We ran r²SCAN on Mn2RhPt (P4/mmm) and found that its unscreened Drude plasma energy is 4.13 eV, its minimum unscreened plasma energy over polarizations is 3.45 eV, its lowest-energy plasmon is 21.80 eV, its opaque-surface solar absorptance α_sol is 40 %, its T_vis of a 10 nm film is 9 % and its spectral width of the hyperbolic regime is 0.00 eV.

We ran r2SCAN+rVV10 on TaAuTe5 (Cmcm) and found that its unscreened Drude plasma energy is 3.80 eV, its minimum unscreened plasma energy over polarizations is 0.98 eV, its lowest-energy plasmon is 17.22 eV, its localised surface plasmon Q factor (−ε1/ε2) for 633 nm light is 0.00, its opaque-surface solar absorptance α_sol is 50 % and its T_vis of a 10 nm film is 38 %.

We ran r2SCAN+rVV10 on LaSrSe2 (P4/mmm) and found that its unscreened Drude plasma energy is 4.10 eV, its minimum unscreened plasma energy over polarizations is 3.91 eV, its lowest-energy plasmon is 11.32 eV, its opaque-surface solar absorptance α_sol is 62 %, its T_vis of a 10 nm film is 83 % and its spectral width of the hyperbolic regime is 0.00 eV.

When Ag2PdCa5 (Pbam) is calculated with r²SCAN, the unscreened Drude plasma energy is 3.17 eV, the minimum unscreened plasma energy over polarizations is 2.63 eV, the lowest-energy plasmon is 9.96 eV, the localised surface plasmon Q factor (−ε1/ε2) for 633 nm light is 1.4, the opaque-surface solar absorptance α_sol is 31 % and the T_vis of a 10 nm film is 51 %.